TlNbV2O8 (Pnma) was studied in r²SCAN, where its density of states effective mass for electrons equals 6.2 mₑ, its effective DOS Nc (T = 300 K) equals 3.9e+20 cm^-3, its energy of the next conduction band above the lowest one equals 0.00 eV, its effective mass of a hole (m*h) equals 7.8 mₑ, its hole DOS effective mass equals 9.9 mₑ and its effective density of states in the valence band at room temperature equals 7.9e+20 cm^-3.
Within r2SCAN+U, CsFePdF6 (P312) is found to have a density of states effective mass for electrons of 15 mₑ, an effective DOS Nc (T = 300 K) of 1.5e+21 cm^-3, a spacing of the two lowest conduction bands in the spin channel of the CBM of 0.04 eV, an absolute energy difference between the majority- and minority-spin conduction band edges of 0.31 eV, an effective mass of a hole (m*h) of 14 mₑ and a hole DOS effective mass of 10 mₑ.
Within r2SCAN+rVV10, PdSnSe3 (C2/m) is found to have a density of states effective mass for electrons of 0.63 mₑ, an effective DOS Nc (T = 300 K) of 1.3e+19 cm^-3, an energy of the next conduction band above the lowest one of 0.31 eV, an effective mass of a hole (m*h) of 0.95 mₑ, a hole DOS effective mass of 1.1 mₑ and an effective density of states in the valence band at room temperature of 2.8e+19 cm^-3.
PbInCrF6 (P-31c) was studied in r2SCAN+U, where its density of states effective mass for electrons equals 2.0 mₑ, its effective DOS Nc (T = 300 K) equals 7.2e+19 cm^-3, its spacing of the two lowest conduction bands in the spin channel of the CBM equals 0.19 eV, its absolute energy difference between the majority- and minority-spin conduction band edges equals 0.17 eV, its effective mass of a hole (m*h) equals 4.3 mₑ and its hole DOS effective mass equals 4.5 mₑ.
SrSnO3 (P21/m) was studied in r²SCAN, where its density of states effective mass for electrons equals 0.43 mₑ, its effective DOS Nc (T = 300 K) equals 7e+18 cm^-3, its energy of the next conduction band above the lowest one equals 2.43 eV, its effective mass of a hole (m*h) equals 3.0 mₑ, its hole DOS effective mass equals 5.6 mₑ and its effective density of states in the valence band at room temperature equals 3.3e+20 cm^-3.
C16H19NO (P-1) was studied in r2SCAN+rVV10, where its density of states effective mass for electrons equals 7.6 mₑ, its effective DOS Nc (T = 300 K) equals 5.3e+20 cm^-3, its energy of the next conduction band above the lowest one equals 0.00 eV, its effective mass of a hole (m*h) equals 26 mₑ, its hole DOS effective mass equals 12 mₑ and its effective density of states in the valence band at room temperature equals 1e+21 cm^-3.
C14H12Br2HgN2O4 (C2/c) was studied in r2SCAN+rVV10, where its density of states effective mass for electrons equals 2.2 mₑ, its effective DOS Nc (T = 300 K) equals 8e+19 cm^-3, its energy of the next conduction band above the lowest one equals 0.00 eV, its effective mass of a hole (m*h) equals 5.4 mₑ, its hole DOS effective mass equals 7.1 mₑ and its effective density of states in the valence band at room temperature equals 4.8e+20 cm^-3.
Within r2SCAN+rVV10, SrCaZnSbP (Cmc21) is found to have a density of states effective mass for electrons of 1.0 mₑ, an effective DOS Nc (T = 300 K) of 2.6e+19 cm^-3, an energy of the next conduction band above the lowest one of 0.74 eV, an effective mass of a hole (m*h) of 0.24 mₑ, a hole DOS effective mass of 0.32 mₑ and an effective density of states in the valence band at room temperature of 4.6e+18 cm^-3.
TlPbI3 (Cmcm) was studied in r2SCAN+rVV10, where its density of states effective mass for electrons equals 0.50 mₑ, its effective DOS Nc (T = 300 K) equals 8.8e+18 cm^-3, its energy of the next conduction band above the lowest one equals 0.21 eV, its effective mass of a hole (m*h) equals 0.76 mₑ, its hole DOS effective mass equals 1.4 mₑ and its effective density of states in the valence band at room temperature equals 4.3e+19 cm^-3.
Within r²SCAN, NaAlP2S6 (Fdd2) is found to have a density of states effective mass for electrons of 1.4 mₑ, an effective DOS Nc (T = 300 K) of 4.3e+19 cm^-3, an energy of the next conduction band above the lowest one of 0.69 eV, an effective mass of a hole (m*h) of 3.7 mₑ, a hole DOS effective mass of 8.1 mₑ and an effective density of states in the valence band at room temperature of 5.8e+20 cm^-3.
SrYCr2O8 (F222) was studied in r2SCAN+U, where its density of states effective mass for electrons equals 2.4 mₑ, its effective DOS Nc (T = 300 K) equals 9.1e+19 cm^-3, its spacing of the two lowest conduction bands in the spin channel of the CBM equals 0.20 eV, its absolute energy difference between the majority- and minority-spin conduction band edges equals 0.17 eV, its effective mass of a hole (m*h) equals 8.6 mₑ and its hole DOS effective mass equals 12 mₑ.
Within r²SCAN, Gd3ZnAlS7 (P63) is found to have a density of states effective mass for electrons of 13 mₑ, an effective DOS Nc (T = 300 K) of 1.2e+21 cm^-3, a spacing of the two lowest conduction bands in the spin channel of the CBM of 0.01 eV, an effective mass of a hole (m*h) of 1.2 mₑ, a hole DOS effective mass of 1.6 mₑ and an effective density of states in the valence band at room temperature of 5.1e+19 cm^-3.
Within r²SCAN, BaCu6Ge2S8 (Pbcm) is found to have a density of states effective mass for electrons of 0.23 mₑ, an effective DOS Nc (T = 300 K) of 2.8e+18 cm^-3, an energy of the next conduction band above the lowest one of 0.31 eV, an effective mass of a hole (m*h) of 2.1 mₑ, a hole DOS effective mass of 2.6 mₑ and an effective density of states in the valence band at room temperature of 1e+20 cm^-3.
Within r2SCAN+U, InTiF6 (P-1) is found to have a density of states effective mass for electrons of 2.0 mₑ, an effective DOS Nc (T = 300 K) of 7.2e+19 cm^-3, a spacing of the two lowest conduction bands in the spin channel of the CBM of 0.19 eV, an absolute energy difference between the majority- and minority-spin conduction band edges of 0.41 eV, an effective mass of a hole (m*h) of 20 mₑ and a hole DOS effective mass of 14 mₑ.
Within r2SCAN+rVV10, Tl2MnGeSe4 (I-42m) is found to have a density of states effective mass for electrons of 0.41 mₑ, an effective DOS Nc (T = 300 K) of 6.5e+18 cm^-3, a spacing of the two lowest conduction bands in the spin channel of the CBM of 1.13 eV, an effective mass of a hole (m*h) of 0.78 mₑ, a hole DOS effective mass of 1.1 mₑ and an effective density of states in the valence band at room temperature of 3e+19 cm^-3.
Within r²SCAN, SrSnF6 (P312) is found to have a density of states effective mass for electrons of 0.70 mₑ, an effective DOS Nc (T = 300 K) of 1.5e+19 cm^-3, an energy of the next conduction band above the lowest one of 4.07 eV and a ΔE(VB1–VB2) of 0.00 eV.
Within r²SCAN, SrCaGa4O8 (Imm2) is found to have a density of states effective mass for electrons of 0.37 mₑ, an effective DOS Nc (T = 300 K) of 5.6e+18 cm^-3, an energy of the next conduction band above the lowest one of 3.08 eV, an effective mass of a hole (m*h) of 22 mₑ, a hole DOS effective mass of 22 mₑ and an effective density of states in the valence band at room temperature of 2.6e+21 cm^-3.
Within r2SCAN+rVV10, K2PbUSe4 (P2/m) is found to have a density of states effective mass for electrons of 4.3 mₑ, an effective DOS Nc (T = 300 K) of 2.3e+20 cm^-3, a spacing of the two lowest conduction bands in the spin channel of the CBM of 0.13 eV, an effective mass of a hole (m*h) of 2.1 mₑ, a hole DOS effective mass of 4.7 mₑ and an effective density of states in the valence band at room temperature of 2.6e+20 cm^-3.
HfP2O7 (Pnnm) was studied in r²SCAN, where its density of states effective mass for electrons equals 0.84 mₑ, its effective DOS Nc (T = 300 K) equals 1.9e+19 cm^-3, its energy of the next conduction band above the lowest one equals 0.18 eV, its effective mass of a hole (m*h) equals 2.8 mₑ, its hole DOS effective mass equals 3.3 mₑ and its effective density of states in the valence band at room temperature equals 1.5e+20 cm^-3.
Cs4MnGe3Br12 (Im-3m) was studied in r2SCAN+U+rVV10, where its density of states effective mass for electrons equals 1.2 mₑ, its effective DOS Nc (T = 300 K) equals 3.2e+19 cm^-3, its spacing of the two lowest conduction bands in the spin channel of the CBM equals 0.00 eV, its effective mass of a hole (m*h) equals 0.22 mₑ, its hole DOS effective mass equals 0.21 mₑ and its effective density of states in the valence band at room temperature equals 2.4e+18 cm^-3.
Within r2SCAN+U, ZnMnRuO6 (P42nm) is found to have a density of states effective mass for electrons of 7.1 mₑ, an effective DOS Nc (T = 300 K) of 4.7e+20 cm^-3, a spacing of the two lowest conduction bands in the spin channel of the CBM of 0.00 eV, an effective mass of a hole (m*h) of 3.9 mₑ, a hole DOS effective mass of 7.2 mₑ and an effective density of states in the valence band at room temperature of 4.9e+20 cm^-3.
Within r2SCAN+rVV10, C6H6O4 (P21/m) is found to have a density of states effective mass for electrons of 6.4 mₑ, an effective DOS Nc (T = 300 K) of 4e+20 cm^-3, an energy of the next conduction band above the lowest one of 0.02 eV, an effective mass of a hole (m*h) of 2.4 mₑ, a hole DOS effective mass of 3.6 mₑ and an effective density of states in the valence band at room temperature of 1.7e+20 cm^-3.
Within r2SCAN+rVV10, RbLiSeCl6 (P312) is found to have a density of states effective mass for electrons of 6.4 mₑ, an effective DOS Nc (T = 300 K) of 4.1e+20 cm^-3, an energy of the next conduction band above the lowest one of 0.10 eV, an effective mass of a hole (m*h) of 21 mₑ, a hole DOS effective mass of 26 mₑ and an effective density of states in the valence band at room temperature of 3.3e+21 cm^-3.
C15H15Br2NO4 (P-1) was studied in r2SCAN+rVV10, where its density of states effective mass for electrons equals 7.7 mₑ, its effective DOS Nc (T = 300 K) equals 5.3e+20 cm^-3, its energy of the next conduction band above the lowest one equals 0.01 eV, its effective mass of a hole (m*h) equals 11 mₑ, its hole DOS effective mass equals 7.2 mₑ and its effective density of states in the valence band at room temperature equals 4.9e+20 cm^-3.